TiSi2-type Al<sub>2</sub>Ru, Sb incorporated on the Ru sublattice, 1/8 substitution
functional: SevenNet-0 (machine-learned potential)
substitution energy: 3.43 eV

AlPt<sub>3</sub> (P4/mbm), Co incorporated on the Al sublattice, 1/8 substitution
functional: HSE06
substitution energy: 2.08 eV

lutetium vanadate (C2/c), Ir incorporated on the vanadium sublattice, 1/4 substitution
functional: r2SCAN
substitution energy: 8.22 eV

Al<sub>9</sub>SrY<sub>2</sub> (R-3m), K incorporated on the Sr sublattice, 1/4 substitution
functional: HSE06
substitution energy: 1.44 eV

RhSSn (P-1), Sb incorporated on the S sublattice, 1/12 substitution
functional: PBEsol
substitution energy: 1.20 eV

Mg<sub>4</sub>N<sub>8</sub>Nb<sub>3</sub>Zr (R-3m), W incorporated on the Nb sublattice, 1/6 substitution
functional: HSE06
substitution energy: 2.16 eV

Cd<sub>4</sub>Hg<sub>2</sub>Se<sub>5</sub>Te (P3m1), Ga incorporated on the Hg sublattice (site 2 of 2), 1/6 substitution
functional: r2SCAN
substitution energy: -0.40 eV

Al<sub>4</sub>Ga<sub>3</sub>Sr<sub>2</sub>Zn (P-4m2), Cd incorporated on the Ga sublattice (4-fold site), 1/12 substitution
functional: optB88-vdW
remark: doubtful: it includes the strain energy of another functional's geometry
substitution energy: 0.46 eV

Cu<sub>3</sub>S<sub>4</sub>Sb (Pmn2<sub>1</sub>), Si incorporated on the Cu sublattice (site 1 of 2), 1/12 substitution
functional: PBEsol
substitution energy: -0.45 eV

cubic niobium-three-tin, Pd incorporated on the Sn sublattice, 1/8 substitution
functional: r2SCAN
substitution energy: 0.59 eV

LaMgSn (P6<sub>3</sub>/mmc), In incorporated on the Mg sublattice, 1/12 substitution
functional: optB88-vdW
remark: doubtful: it includes the strain energy of another functional's geometry
substitution energy: 0.11 eV

Heusler AlNbRu<sub>2</sub>, Sn incorporated on the Al sublattice, 1/8 substitution
functional: HSE06
substitution energy: 1.90 eV

Co2Al5 (P63/mmc), Re substituting for Co (12-fold site), 1 in 8
functional: r2SCAN
substitution energy: 0.82 eV

IrRuSnTi (I-4m2), Zn incorporated on the Sn sublattice, 1/8 substitution
functional: r2SCAN+SOC
remark: doubtful: it includes the strain energy of another functional's geometry
substitution energy: -0.21 eV

Co<sub>12</sub>TaTiW<sub>2</sub> (Amm2), Hf incorporated on the W sublattice (site 1 of 2), 1/4 substitution
functional: HSE06
substitution energy: -1.39 eV

thallium monotelluride (C2/c), Cd incorporated on the Tl sublattice, 1/16 substitution
functional: LDA
remark: doubtful: it includes the strain energy of another functional's geometry
substitution energy: 0.24 eV

Ge<sub>6</sub>S<sub>3</sub>SeTe<sub>2</sub> (P1), Sb incorporated on the Te sublattice (site 1 of 2), 1/4 substitution
functional: r2SCAN
remark: doubtful: it includes the strain energy of another functional's geometry
substitution energy: 0.70 eV

MoNb<sub>2</sub>Ta<sub>2</sub>W<sub>7</sub> (P3m1), Zr incorporated on the Nb sublattice (14-fold site), 1/6 substitution
functional: r2SCAN
substitution energy: 0.73 eV

Mo3Ge4Si2 (C2/m), As substituting for Ge (next to 3 Ge, 5 Mo and 2 Si), 1 in 12
functional: r2SCAN+SOC
remark: doubtful: it includes the strain energy of another functional's geometry
substitution energy: 0.25 eV

ordered Mg<sub>0.625</sub>Zn<sub>0.375</sub>O (P2/m), Ga incorporated on the Mg sublattice (site 3 of 3), 1/10 substitution
functional: r2SCAN+rVV10
substitution energy: 4.51 eV

Sc2GaAl2N5 (R-3m), Ge substituting for Ga, 1 in 4
functional: PET-OMAD-S (machine-learned potential)
substitution energy: 0.89 eV

beta′-lithium nickel phosphate, Sb incorporated on the P sublattice, 1/6 substitution
functional: PBEsol
remark: doubtful: two programs disagree under PBEsol
substitution energy: 5.17 eV

CoCuIn<sub>2</sub> (P4/mmm), Zn incorporated on the Cu sublattice, 1/8 substitution
functional: PBEsol
substitution energy: 0.39 eV

CdSe<sub>6</sub>Zn<sub>5</sub> (Cm), P incorporated on the Se sublattice (site 1 of 6), 1/18 substitution
functional: PBEsol
substitution energy: 1.84 eV

Cd<sub>2</sub>HgSe<sub>3</sub> (R3), Mg incorporated on the Cd sublattice (site 2 of 2), 1/8 substitution
functional: r2SCAN
substitution energy: -1.38 eV

PtS<sub>3</sub>Se<sub>5</sub>Sn<sub>3</sub> (P3m1), In incorporated on the Sn sublattice (site 2 of 3), 1/9 substitution
functional: r2SCAN+rVV10
substitution energy: 0.04 eV

Ga<sub>6</sub>P<sub>5</sub>Sb (Cm), In incorporated on the Ga sublattice (site 1 of 4), 1/18 substitution
functional: PET-OMat-S (machine-learned potential)
substitution energy: 0.29 eV

CuHf<sub>4</sub>Rh (P4/mmm), Ag incorporated on the Cu sublattice, 1/4 substitution
functional: r2SCAN
substitution energy: 0.25 eV

BiIn<sub>2</sub>Pd<sub>8</sub> (Cmmm), Sn incorporated on the In sublattice, 1/6 substitution
functional: optB86b-vdW
remark: doubtful: it includes the strain energy of another functional's geometry
substitution energy: -0.35 eV

gadolinium orthotantalate (P2/c), Re incorporated on the Ta sublattice, 1/4 substitution
functional: r2SCAN
remark: doubtful: it includes the strain energy of another functional's geometry
substitution energy: 6.17 eV

Zr6PdSn2 (P31m), Sb substituting for Sn, 1 in 6
functional: r2SCAN
substitution energy: -0.70 eV

ordered In<sub>0.75</sub>Ga<sub>0.25</sub>Bi (P-43m), Si incorporated on the Ga sublattice, 1/4 substitution
functional: LDA
remark: doubtful: it includes the strain energy of another functional's geometry
substitution energy: 1.05 eV